Calculated properties

Compound & Case & Functional & Remark & Result \\
\hline
tetragonal (P42/nmc) Hf0.5Zr0.5O2 with Sr on 6.25% of the cation sites and compensating vacancies on 3.12% of the O sites & clamped to the polar phase's (111) plane at 0% biaxial strain, in its own lowest orientation, one quasi-random Hf15Zr15Sr2O62 cell & DFT-LDA & the same calculation in r2SCAN+rVV10 missed its lab check; the tetragonal cell is distorted, and is tetragonal only on average & mean strain-clamped static permittivity, electronic plus ionic 34.7; static relative permittivity perpendicular to the film plane, strain held fixed, 4-fold axis inclined about 55° to the normal 34.9; minimum principal value of the static relative permittivity tensor at fixed strain 24.9; intermediate principal static κ at fixed strain 33.3; maximum principal value of the clamped static dielectric tensor (constant strain) 46.1 \\
orthorhombic Pca2_1 ZrO$_2$ doped with Si on 6.25% of the cation sites, with uncompensated vacancies on 1.56% of the O sites & σ = 0, single SQS configuration, Zr$_{30}$Si$_2$O$_{63}$ & r²SCAN+rVV10 & not checked against measurements & mean strain-clamped static permittivity, electronic plus ionic 25.1; average high-frequency dielectric constant ε$_∞$ 5.14; clamped static relative permittivity along a (long axis) 19.8; ε$_{22}$^S (static) 27.0; static dielectric constant parallel to the polarization axis c at constant strain 28.4 \\
Hf$_{0.5}$Zr$_{0.5}$O$_2$:C (6.25 cat%) in the monoclinic P21/c phase & σ = 0, single SQS configuration, Hf$_{15}$Zr$_{15}$C$_2$O$_{64}$ & DFT-LDA & - & mean strain-clamped static permittivity, electronic plus ionic 17.2; minimum principal value of the static relative permittivity tensor at fixed strain 15.1; intermediate principal static κ at fixed strain 17.9; maximum principal value of the clamped static dielectric tensor (constant strain) 18.6 \\
Er-doped, O-deficient tetragonal HfO$_2$ (P42/nmc) with Er on 6.25% of cation sites and compensating vacancies on 1.56% of O sites & σ = 0, single SQS configuration, Hf$_{30}$Er$_2$O$_{63}$ & DFT (PBEsol) & the same calculation in r2SCAN+rVV10 missed its lab check; linear only in small fields; functionals disagree widely & mean strain-clamped static permittivity, electronic plus ionic 60.0; minimum principal value of the static relative permittivity tensor at fixed strain 21.2; intermediate principal static κ at fixed strain 78.6; maximum principal value of the clamped static dielectric tensor (constant strain) 80.2 \\
anatase-type TiO$_2$ & epitaxial (001) film at +2% misfit strain, I41/amd symmetry, undistorted anatase axes with a ≤ b, single-domain state at 0 K, strain held fixed & r²SCAN+rVV10 with PBEsol's Born charges and ε∞ & this method missed its lab check & average static dielectric constant 82.7; out-of-plane ε(0) 26.6; static relative permittivity along the a axis 111; static relative permittivity along the b axis 111; static dielectric constant along c 26.6 \\
monoclinic (P21/c) Hf$_{0.5}$Zr$_{0.5}$O$_2$ where Y and Gd occupy 3.12% and 3.12% of the cation sites and compensating vacancies occupy 1.56% of the O sites & σ = 0, single SQS configuration, Hf$_{15}$Zr$_{15}$YGdO$_{63}$ & r²SCAN+rVV10 & - & mean strain-clamped static permittivity, electronic plus ionic 18.2; minimum principal value of the static relative permittivity tensor at fixed strain 15.4; intermediate principal static κ at fixed strain 18.8; maximum principal value of the clamped static dielectric tensor (constant strain) 20.3 \\
HfO$_2$:Ce (6.25 cat%) in the monoclinic P21/c phase & σ = 0, single SQS configuration, Hf$_{30}$Ce$_2$O$_{64}$ & r2SCAN meta-GGA & - & mean strain-clamped static permittivity, electronic plus ionic 18.6; minimum principal value of the static relative permittivity tensor at fixed strain 15.6; intermediate principal static κ at fixed strain 19.2; maximum principal value of the clamped static dielectric tensor (constant strain) 21.1 \\
polar orthorhombic (Pca21) ZrO$_2$ with Y on 6.25% of the cation sites and compensating vacancies on 1.56% of the O sites & (111) film, ε$_{xx}$ = ε$_{yy}$ = +2%, single SQS cell (Zr$_{30}$Y$_2$O$_{63}$) & DFT (PBEsol) & not checked against measurements & mean strain-clamped static permittivity, electronic plus ionic 30.8; ε$_⊥$ (static, normal to the film plane, fixed strain) 29.7; average high-frequency dielectric constant ε$_∞$ 5.40; clamped static relative permittivity along a (long axis) 23.8; ε$_{22}$^S (static) 32.2; static dielectric constant parallel to the polarization axis c at constant strain 36.3 \\
MgO in the rock-salt structure with Be occupying 1 of the 16 Mg sites in the cell & (001) film at -1% biaxial strain, space group Cm, pseudocubic axes a ≤ b, single domain at 0 K and fixed strain & r²SCAN+rVV10 with PBEsol's Born charges and ε∞ & this method missed its lab check; r2SCAN+rVV10 misses the rise in permittivity seen in real (Be,Mg)O films & average static dielectric constant 9.73; out-of-plane ε(0) 10.7; static relative permittivity along the a axis 9.26; static relative permittivity along the b axis 9.26; static dielectric constant along c 10.7 \\
Mg-doped monoclinic HfO$_2$ (P21/c) with Mg on 6.25% of cation sites and charge-compensating vacancies on 3.12% of O sites & in-plane lattice fixed to the polar phase's (111) plane at +2% biaxial strain, most stable orientation of this phase, one Hf$_{30}$Mg$_2$O$_{62}$ special quasirandom structure & DFT-LDA & not checked against measurements & mean strain-clamped static permittivity, electronic plus ionic 18.3; static ε^S$_{33}$ in the film frame, long axis at ~55° and twofold axis at ~55° to the film normal, normal within the obtuse monoclinic angle 17.9; average high-frequency dielectric constant ε$_∞$ 4.97; minimum principal value of the static relative permittivity tensor at fixed strain 15.6; intermediate principal static κ at fixed strain 18.7; maximum principal value of the clamped static dielectric tensor (constant strain) 20.5 \\
In-doped, O-deficient tetragonal HfO$_2$ (P42/nmc) with In on 6.25% of cation sites and compensating vacancies on 1.56% of O sites & σ = 0, single SQS configuration, Hf$_{30}$In$_2$O$_{63}$ & HSE06 hybrid DFT & the same calculation in r2SCAN+rVV10 missed its lab check; the tetragonal cell is distorted, and is tetragonal only on average & mean strain-clamped static permittivity, electronic plus ionic 29.0; minimum principal value of the static relative permittivity tensor at fixed strain 18.8; intermediate principal static κ at fixed strain 32.9; maximum principal value of the clamped static dielectric tensor (constant strain) 35.4 \\
polar orthorhombic (Pca21) ZrO$_2$ with Lu on 6.25% of the cation sites and compensating vacancies on 1.56% of the O sites & σ = 0, single SQS configuration, Zr$_{30}$Lu$_2$O$_{63}$ & DFT (PBEsol) & - & mean strain-clamped static permittivity, electronic plus ionic 26.1; clamped static relative permittivity along a (long axis) 22.2; ε$_{22}$^S (static) 28.0; static dielectric constant parallel to the polarization axis c at constant strain 28.2 \\
ZrO$_2$ in the polar orthorhombic Pca2_1 phase & fully relaxed cell & HSE06 hybrid DFT & - & mean strain-clamped static permittivity, electronic plus ionic 24.8; clamped static relative permittivity along a (long axis) 21.0; ε$_{22}$^S (static) 26.8; static dielectric constant parallel to the polarization axis c at constant strain 26.5 \\
perovskite modification of CaHfO$_3$ & (001) epilayer, biaxial strain +3%, SG P21/m, pseudocubic a ≤ b, single domain, T = 0 K, const. strain & DFT (PBEsol) & not checked against measurements & average static dielectric constant 68.5; out-of-plane ε(0) 23.4; static relative permittivity along the a axis 49.2; static relative permittivity along the b axis 133; static dielectric constant along c 23.3 \\
Ca-alloyed SrTiO$_3$ perovskite with 4 Ca on the Sr sublattice per 8 formula units & one quasi-random cell, (001) film clamped to the lattice of SrRuO3, space group Pm, pseudocubic axes a ≤ b, single domain at 0 K and fixed strain & DFT-LDA & the same calculation in r2SCAN+rVV10 missed its lab check; the perovskite cell's tilts and polarity may come from its cation order; for one orientation of the dopants; the cell is polar, so this may be a frozen ferroelectric's response; omits the quantum motion that keeps real SrTiO3 non-polar & average static dielectric constant 94.1; out-of-plane ε(0) 81.0; static relative permittivity along the a axis 40.0; static relative permittivity along the b axis 161; static dielectric constant along c 81.0 \\
La–Ga co-doped polar o-phase ZrO$_2$ (Pca2_1) with La on 3.12% and Ga on 3.12% of cation sites, compensated by vacancies on 1.56% of O sites & σ = 0, single SQS configuration, Zr$_{30}$LaGaO$_{63}$ & DFT (PBEsol) & - & mean strain-clamped static permittivity, electronic plus ionic 26.6; clamped static relative permittivity along a (long axis) 23.6; ε$_{22}$^S (static) 28.0; static dielectric constant parallel to the polarization axis c at constant strain 28.3 \\
monoclinic (P21/c) ZrO2 with Al on 6.25% of the cation sites and compensating vacancies on 1.56% of the O sites & clamped to the polar phase's (001) plane at +3% biaxial strain, in its own lowest orientation, one quasi-random Zr30Al2O63 cell & r²SCAN+rVV10 & not checked against measurements & mean strain-clamped static permittivity, electronic plus ionic 19.4; clamped static ε$_⊥$ with the long axis and the twofold axis in-plane 21.2; average high-frequency dielectric constant ε$_∞$ 4.73; minimum principal value of the static relative permittivity tensor at fixed strain 16.6; intermediate principal static κ at fixed strain 19.9; maximum principal value of the clamped static dielectric tensor (constant strain) 21.6 \\
polar orthorhombic (Pca21) ZrO$_2$ with Mg on 6.25% of the cation sites and compensating vacancies on 3.12% of the O sites & σ = 0, single SQS configuration, Zr$_{30}$Mg$_2$O$_{62}$ & HSE06 hybrid DFT & linear only in small fields & mean strain-clamped static permittivity, electronic plus ionic 26.3; clamped static relative permittivity along a (long axis) 20.2; ε$_{22}$^S (static) 25.9; static dielectric constant parallel to the polarization axis c at constant strain 32.8 \\
Ruddlesden-Popper-type Sr$_5$Ti$_4$O$_{13}$ & (001) film clamped to the lattice of SrVO3, space group Ccce, the ideal Ruddlesden-Popper cell's axes a ≤ b, single domain at 0 K and fixed strain & r²SCAN+rVV10 with PBEsol's Born charges and ε∞ & this method missed its lab check & average static dielectric constant 85.2; out-of-plane ε(0) 71.1; static relative permittivity along the a axis 92.3; static relative permittivity along the b axis 92.3; static dielectric constant along c 71.1 \\
Ruddlesden-Popper Sr3Ti2O7 with 2 K for Sr and 2 Ta for Ti in 2 formula units & lowest arrangement found, stress-free, space group C2, the ideal Ruddlesden-Popper cell's axes a ≤ b, single domain at 0 K and fixed strain & DFT-LDA & the same calculation in r2SCAN+rVV10 missed its lab check; a very soft mode makes the permittivity uncertain along one axis & average static dielectric constant 68.3; static relative permittivity along the a axis 94.9; static relative permittivity along the b axis 95.3; static dielectric constant along c 14.8 \\
HfO$_2$, tetragonal, S.G. P42/nmc, 6.25% of cation sites occupied by Si & in-plane lattice fixed to the polar phase's (001) plane at +1% biaxial strain, most stable orientation of this phase, one Hf$_{30}$Si$_2$O$_{64}$ special quasirandom structure & r2SCAN meta-GGA & the same calculation in r2SCAN+rVV10 missed its lab check; the tetragonal cell is distorted, and is tetragonal only on average & mean strain-clamped static permittivity, electronic plus ionic 23.2; ε$_⊥$ at constant strain (4-fold axis in-plane) 26.0; minimum principal value of the static relative permittivity tensor at fixed strain 17.8; intermediate principal static κ at fixed strain 24.2; maximum principal value of the clamped static dielectric tensor (constant strain) 27.6 \\
tetragonal P42/nmc phase of HfO$_2$ with 3.12% of the O sublattice left vacant without charge compensation & constrained to polar-phase (111) (ε$_{biaxial}$ = +2%), own most stable orientation, Hf$_{32}$O$_{62}$ per cell & r²SCAN+rVV10 & this method missed its lab check; the tetragonal cell is distorted, and is tetragonal only on average & mean strain-clamped static permittivity, electronic plus ionic 36.1; static relative permittivity perpendicular to the film plane, strain held fixed, 4-fold axis inclined about 55° to the normal 30.3; minimum principal value of the static relative permittivity tensor at fixed strain 18.7; intermediate principal static κ at fixed strain 38.2; maximum principal value of the clamped static dielectric tensor (constant strain) 51.5 \\
tetragonal (P42/nmc) ZrO2 with Al on 3.12% of the cation sites, Y on 3.12% of the cation sites and compensating vacancies on 1.56% of the O sites & stress-free, one quasi-random Zr30AlYO63 cell & HSE06 hybrid DFT & the same calculation in r2SCAN+rVV10 missed its lab check & mean strain-clamped static permittivity, electronic plus ionic 45.5; minimum principal value of the static relative permittivity tensor at fixed strain 19.7; intermediate principal static κ at fixed strain 54.0; maximum principal value of the clamped static dielectric tensor (constant strain) 62.6 \\
Gd-doped monoclinic HfO$_2$ (P21/c) with Gd on 6.25% of cation sites and charge-compensating vacancies on 1.56% of O sites & in-plane lattice fixed to the polar phase's (111) plane at -1% biaxial strain, most stable orientation of this phase, one Hf$_{30}$Gd$_2$O$_{63}$ special quasirandom structure & r2SCAN meta-GGA & not checked against measurements; the monoclinic phase is strongly distorted & mean strain-clamped static permittivity, electronic plus ionic 22.6; ε$_r$,⊥ (static, clamped), long axis ~55° and twofold axis ~55° to the film's normal, normal within its acute angle 21.9; average high-frequency dielectric constant ε$_∞$ 4.50; minimum principal value of the static relative permittivity tensor at fixed strain 16.0; intermediate principal static κ at fixed strain 21.7; maximum principal value of the clamped static dielectric tensor (constant strain) 30.0 \\